First-principles data

F loss from RuOF2⁺ to give RuOF⁺ in the gas phase was studied in ωB97M-V//ωB97X-D3(BJ) (remark: not checked against measurements; a ground state's spin is unsure), where its fragmentation energy at 0 K equals 2.39 eV.